crystal; symmetry; case; functional; surface energy σ [J/m^2]
tetragonal Fe5Al6; I4/mmm; (001) surface; r2SCAN; 1.47
orthorhombic Sr2PO3N; Pnma; (001) surface; r2SCAN; 0.91
LiTi2Ir3; P-3m1; (10-11) surface; r2SCAN; 2.82
Cu3NbTe2Se2; Cmm2; (110) surface; r2SCAN+rVV10; 0.57
monoclinic Ag5Ga; C2/m; (001) surface; r2SCAN+rVV10; 1.14
tetragonal NbNi4; I4/m; (310) surface, spin-unpolarized; r2SCAN; 2.59
tetragonal RhIr4; I4/m; (231) surface; r2SCAN+rVV10; 3.26
rhombohedral CrGeO2; R-3m; (001) surface; r2SCAN; 0.73
orthorhombic Pt3Sn2; Pnma; (101) surface; r2SCAN; 1.05
tetragonal ordered Cs0.25Na0.75Li3GeO4; I4/m; (001) surface; r2SCAN; 0.64
cubic CsAg; Pm-3m; (110) surface; r2SCAN; 0.16
hexagonal Nb5Si3B; P6_3/mcm; (10-12) surface; PBEsol; 2.59
tetragonal CaPt4Si2; P4_2/mnm; (221) surface; r2SCAN; 1.39
BiZr2O2; I4/mmm; (001) surface; r2SCAN; 0.90
orthorhombic Ba3Pb2(BO3)3Br; C222_1; (010) surface; r2SCAN; 0.54
Y2MnSi2; C2/m; (20-1) surface; r2SCAN; 1.16
orthorhombic CaSc2O4; Cmcm; (001) surface; r2SCAN; 1.33
monoclinic Tl3ErSe3; P2_1/m; (100) surface; r2SCAN; 0.12
cubic La3Tl; Pm-3m; (100) surface; r2SCAN; 0.77
cubic Ti3Nb13; Pm-3m; (211) surface; r2SCAN; 2.33
triclinic Zr6ZnO; P-1; (121) surface; r2SCAN; 1.63
AuBe5-type ZrNi5; F-43m; (311) surface; r2SCAN; 2.39
monoclinic Pt5Ge2; C2/c; (010) surface; r2SCAN; 1.35
orthorhombic Ge2Te2S; Cmc2_1; (150) surface; r2SCAN+rVV10; 0.28